* AuCNO (space group Pm): optB88-vdW calculated smallest direct gap 0.670 eV
* ZnNb2Se6 (space group C2/m): PBEsol+DMFT largest lasting moment of a d shell in the paramagnet 0.061 μB, largest instantaneous moment of a d shell 1.671 μB, mass enhancement of the quasiparticles 1.076
* Ga₄LiMgRh₈Zn₂ (space group I4/mmm): DFT (PBEsol) formation energy -0.60 eV per atom
* N₆OP₄ (space group Pnnm): HSE06+BSE binding energy of the lowest direct exciton 1.187 eV, energy of the lowest bright exciton 5.158 eV, refractive index at 589 nm with excitons 1.911
* Cd₂MgO₅Zn₂ (space group I4̄m2), ε_biax = -1.6% in the (001) plane: DFT (PBEsol) median energy of the optical transitions 3.987 eV, energy relative to the unstrained cell 1.729 meV/atom, mean in-plane stress, positive in tension -1.310 GPa
* Hg₄Se₂SnTe₃ (space group R3̄m): DFT (PBEsol) (remark: doubtful) density of states within about 0.2 eV of the Fermi level 0.359 states/eV per atom
* PbCdSn2S4 (space group Imma), on the lattice of PbCdSn2Se4: hybrid DFT (HSE06) calculated smallest direct gap 0.619 eV
* AgHfPd₆ (space group Amm2): BEEF-vdW (remark: doubtful: it includes the strain energy of another functional's geometry) energy relative to the P4/mmm order 5.786 meV/atom
* PdBr2 (space group Pa-3): DFT (LDA) Poisson's ratio (Hill average) 0.403, longitudinal speed of sound in a polycrystal 4.008 km/s, transverse speed of sound in a polycrystal 1.616 km/s, elastic Debye temperature 197.2 K
* C₆H₂F₄O₂ (space group P2₁/c), under biaxial strain of +3% in the (010) plane, other dimensions fixed: r2SCAN+D3(BJ) energy relative to the unstrained cell 2.560 meV/atom, mean in-plane stress, positive in tension 1.175 GPa
* B₃GaN₄ (space group Imm2), P = 6 GPa: rev-vdW-DF2 (remark: doubtful) hole mass (harmonic mean over directions) 0.764 m_e
* Cd₂S₃Sn₂Te (space group P4mm): HLE17 density of states within about 0.2 eV of the Fermi level 0.044 states/eV per atom
* Mn₃TaZr₂ (space group P4/mmm), +1.6% axial strain in the [001] direction: DFT (PBEsol) density of states within about 0.2 eV of the Fermi level 0.965 states/eV per atom, energy relative to the unstrained cell 1.705 meV/atom, uniaxial stress, positive in tension 4.078 GPa
* AsBa₄Cl₅ (space group Immm): MACE-MPA-0 (machine-learned potential) formation energy -2.28 eV per atom
* AgBaGaMg (space group R3m), +3.6% axial strain in the [0001] direction: PET-OMAD-S (machine-learned potential) energy relative to the unstrained cell 4.133 meV/atom, uniaxial stress, positive in tension 1.346 GPa
* In₃P₂Sb (space group I4/mmm): DFT (PBEsol) density of states within about 0.2 eV of the Fermi level 0.508 states/eV per atom